First-principles data

| Compound | Symmetry | System | Theory | Average displacement of first-nearest-neighbor atoms away from the defect site [Å] | Maximum host-atom displacement [Å] |
|---|---|---|---|---|---|
| Mo2Ru3Si3Ge2 | P2/m, no. 10 | neutral Si-site vacancy (V_{Si}) (next to 2 Ge, 2 Mo, 6 Ru and 4 Si), supercell of 30 atoms | r2SCAN | -0.011 | 0.250 |
| Ru2CoCu | P-6m2, no. 187 | neutral Ru on the Cu site (Ru_{Cu}), supercell of 36 atoms | PBEsol | 0.006 | 0.040 |
| Y2ScGaN4 | C2/m | neutral Sc-on-Ga antisite, 32-atom cell | r2SCAN | 0.008 | 0.182 |
| NaSrRu2O6 | Pmc2_1, no. 26 | neutral Na-site vacancy (V_{Na}), supercell of 40 atoms | r2SCAN | 0.050 | 0.072 |